Formula  Space group  System  Method  Remark  Result
the reaction N2O* → N2* + O* on Mo(110) precovered with 1.7 C6H6 per nm²  -  1.75 nm² cell  harmonic transition-state theory on RPBE//rev-vdW-DF2  an adsorbed state may be short-lived; it may split as it lands  200 °C forward rate constant, log10(k/s⁻¹) 12.9; 300 °C forward rate constant, log10(k/s⁻¹) 12.9; 400 °C forward rate constant, log10(k/s⁻¹) 13.0
Rh  Fm-3m  cleavage through a sheet of Mo on Rh sites in the (111) plane, 4.0 Mo per nm² or 1 per 4 primitive cells of the plane, neutral cell, cut between atomic planes 2.19 Å apart, with Mo on the relaxed surface after cleaving  r²SCAN  r2SCAN probably overstates the clean faces' magnetism  work function φ (of the face with Mo) 5.1 eV